First-principles data

compound  space group  system  functional  remark  result
thallium hexafluoroantimonate (TlSbF6)  #148  -  LDA  without LO-TO splitting  highest zone-center phonon frequency 597 cm-1
ordered GeTe0.5S1.5  #5  under uniaxial strain of -1% in the [010] direction  HSE06  -  lattice constant a 10.80 Å; lattice constant b 5.731 Å; lattice constant c 6.135 Å; density 3.713 g/cm³; mean distance to the nearest neighbour 2.286 Å; shortest distance from Ge to its first shell of neighbours 2.231 Å
Co4Ir3Ni  #99  lattice fixed to that of Ir3Co4Pt  PBEsol  -  density of states within about 0.2 eV of the Fermi level 1.394 states/eV per atom; spin polarisation near the Fermi level -19.07 %; largest spin moment on one atom 1.742 μB; orbital moment of the most magnetic element 0.066 μB
Ni3Se4Tl2  #69  strained +2.4% in shear between [010] and [100]  optB88-vdW  -  energy relative to the unstrained cell 0.646 meV/atom; shear stress 0.346 GPa